Calculated properties

Task: estimate the GGA-PBEsol result for tetragonal ZnBa$_2$ in I4/mmm.
Answer: density of states within about 0.2 eV of the Fermi level 1.037 states/eV per atom and mean Fermi velocity 3.984 10⁵ m/s

Q: What does TM give for a (0001)-oriented film of CuAg$_3$ (thickness ≈ 9 Å, Mg substituted for the outermost Ag)?
A: The density of states within about 0.2 eV of the Fermi level is 0.330 states/eV per atom.

Q: What does r²SCAN give for orthorhombic Cu$_2$AsSe$_2$S(010) in Cmc2$_1$ (3.7 Å thick film) (remark: doubtful)?
A: The density of states within about 0.2 eV of the Fermi level is 0.472 states/eV per atom.

Q: What does LDA give for tetragonal ZnCo$_2$V$_2$(101) in P4/mbm (9.9 Å thick film)?
A: The density of states within about 0.2 eV of the Fermi level is 1.079 states/eV per atom.

Q: What does GGA-PBEsol give for a (101) film of Zr3Fe2Au (about 9 Å thick (on the ordered crystal's own axes), with Co for the outermost Fe)?
A: The density of states within about 0.2 eV of the Fermi level is 1.024 states/eV per atom, the spin polarisation near the Fermi level is 20.92 % and the largest spin moment on one atom is 0.691 μB.

Q: What does optB88-vdW give for tetragonal CaBa$_3$(110) in P4/mmm (10.1 Å thick film)?
A: The density of states within about 0.2 eV of the Fermi level is 1.521 states/eV per atom.

Task: estimate the HSE result for triclinic SnInSe$_3$ in P$\bar{1}$.
Answer: density of states within about 0.2 eV of the Fermi level 0.192 states/eV per atom

Q: What does SOGGA give for the (110) surface of Hf6N5 in C2/m (9.1 Å film)?
A: The density of states within about 0.2 eV of the Fermi level is 0.434 states/eV per atom.

Task: estimate the HSE12s result for monoclinic Ag$_2$PtBa$_4$ in C2/m.
Answer: density of states within about 0.2 eV of the Fermi level 0.525 states/eV per atom

Q: What does HSE give for tetragonal WV$_8$ in I4/mmm?
A: The density of states within about 0.2 eV of the Fermi level is 1.125 states/eV per atom.

Q: What does GGA-PBEsol give for trigonal Mo$_2$W$_3$Nb$_4$(10$\bar{1}$0) in P$\bar{3}$m1 (15.6 Å thick film)?
A: The density of states within about 0.2 eV of the Fermi level is 0.739 states/eV per atom.

Q: What does r2SCAN+SOC give for monoclinic Cu$_8$Au$_2$Si(100) in C2/m (12.7 Å thick film)?
A: The density of states within about 0.2 eV of the Fermi level is 0.278 states/eV per atom.

Q: What does GGA-PBEsol give for tetragonal In$_4$La$_5$Sr(110) in P4/mmm (5.5 Å thick film)?
A: The density of states within about 0.2 eV of the Fermi level is 1.151 states/eV per atom.

Task: estimate the HSE result for a (110)-oriented film of BiRu$_2$Sc (thickness t ≈ 9 Å) (remark: doubtful).
Answer: density of states within about 0.2 eV of the Fermi level 0.282 states/eV per atom

Task: estimate the r2SCAN+rVV10 result for monoclinic Ni$_3$Ru$_4$ in C2/m.
Answer: density of states within about 0.2 eV of the Fermi level 1.033 states/eV per atom

Task: estimate the HSE result for the (101) surface of ZrAuGe2 in P4/nmm (14.4 Å film) (remark: doubtful).
Answer: density of states within about 0.2 eV of the Fermi level 0.334 states/eV per atom

Q: What does rev-vdW-DF2 give for LaIr2SnSb in P4/nmm?
A: The density of states within about 0.2 eV of the Fermi level is 0.607 states/eV per atom.

Q: What does GGA-PBEsol give for tetragonal FeRu$_2$Nb(110) in P4/mmm (8.8 Å thick film)?
A: The density of states within about 0.2 eV of the Fermi level is 0.937 states/eV per atom, the spin polarisation near the Fermi level is -1.52 % and the largest spin moment on one atom is 3.007 μB.

Task: estimate the r2SCAN+rVV10 result for the (110) surface of Mn4Co3Ni in P4/mmm (8.0 Å film).
Answer: density of states within about 0.2 eV of the Fermi level 0.521 states/eV per atom and largest spin moment on one atom 3.830 μB

Q: What does r²SCAN give for the (001) surface of LaRhGe in C2/m (15.6 Å film)?
A: The density of states within about 0.2 eV of the Fermi level is 0.486 states/eV per atom.

Q: What does TASK give for tetragonal SnRuCa(100) in P4/nmm (9.0 Å thick film)?
A: The density of states within about 0.2 eV of the Fermi level is 0.439 states/eV per atom.

Task: estimate the GGA-PBEsol result for a (110) film of YInBi2 (about 9 Å thick) (remark: doubtful).
Answer: density of states within about 0.2 eV of the Fermi level 0.488 states/eV per atom

Q: What does GGA-PBEsol give for trigonal TaWVC$_3$(11$\bar{2}$0) in P3m1 (4.6 Å thick film)?
A: The density of states within about 0.2 eV of the Fermi level is 0.617 states/eV per atom.

Task: estimate the LDA result for orthorhombic In$_4$AuIrSr$_2$(010) in Amm2 (6.7 Å thick film) (remark: doubtful).
Answer: density of states within about 0.2 eV of the Fermi level 0.632 states/eV per atom